Simulation summary

At the GGA-PBEsol level, orthorhombic perovskite KNbO3 (+2.25% shear strain between [001] and [100]) shows a wavenumber of the lowest-lying optical phonon at the Brillouin zone centre (negative if imaginary) of 133.6 cm-1, an average high-frequency dielectric constant of 5.493 and an orientationally averaged refractive index in the long-wavelength limit of 2.344. Experiment gives unstrained KNbO3 (Amm2) an electronic permittivity of 4.69 and a refractive index of 2.33 (at 633 nm).
At the r²SCAN level, Y2HfO5 (Cmcm) shows a wavenumber of the lowest-lying optical phonon at the Brillouin zone centre (negative if imaginary) of 73.68 cm-1, a Tr(κL)/3 at 300 K of 10.07 W/m·K and a mean κ_lat of the monoisotopic crystal at T = 300 K of 10.09 W/m·K.
According to GGA-PBEsol, ScNbRh4 (F-43m) has a Poisson's ratio (Voigt–Reuss–Hill average) of 0.309, an isotropic aggregate VP of 6.039 km s⁻¹, a polycrystalline shear wave velocity of 3.177 km s⁻¹ and a Debye temperature from elastic wave velocities of 424.0 K.
According to rev-vdW-DF2, ordered W0.75Mo0.25Ta2 (Immm) (remark: doubtful: it includes the strain energy of another functional's geometry) has an E_mix (ref. WMo3 and WTa3, both Fm-3m) of -45.92 meV per atom.
At the r²SCAN level, Nb3Ag2 (I4/mmm) shows a bulk resistivity at room temperature of 26.1 μΩ-cm.
At the GFN1-xTB (tight binding) level, ordered WTiS3.5Se0.5 (P3m1) (remark: doubtful: it relaxed to a cell whose proportions differ from the given one's by over 8%; without LO-TO splitting) shows a top zone-centre optical mode of 438 cm-1.
At the r²SCAN level, Ta3Cd (Cmmm) shows a compression modulus of 162 GPa.
At the r²SCAN level, Na2CaMgAs2 (P-4m2) shows an average volume per atom of 26.1 A^3/atom.
According to HSE06, MgSc2Ag (Fm-3m) has a N(E) within ~0.2 eV of EF of 0.591 states/eV per atom, a mean Fermi speed of 5.374 10⁵ m/s, a G_VRH of 37.15 GPa, a VRH Young's modulus of 93.75 GPa, a C11 of 92.19 GPa and a C12 of 52.34 GPa.
At the HSE06 level, NaLiSrBr4 (Cm) shows a calculated smallest direct gap of 5.430 eV.
According to HSE06, Ni2GeO4 (Fd-3m) (+2% biaxial strain in the (001) plane) has a highest spin moment of any atom of 1.742 μ_B, a strain energy per atom of 7.617 meV per atom and an avg. in-plane stress (+ = tension) of 5.958 GPa. As measured, unstrained Ni2GeO4 (cubic, Fd-3m) has an ordered moment of 2.2 μB (for Ni, 4.2 K).
According to DD-r²SCANH, YHfTaO6 (P42nm) has a calculated VBM–CBM gap of 5.92 eV.